DFT results

CsAgPo in P4/nmm
functional: PBEsol
average volume per atom: 36.4 Å3/atom

CaGaSi in Pmmm, on the lattice of SrGaSi
functional: HSE06
theoretical energy gap: 0.00 eV
measured: unstrained CaGaSi (phase not stated): band gap 0 eV (a metal, no gap)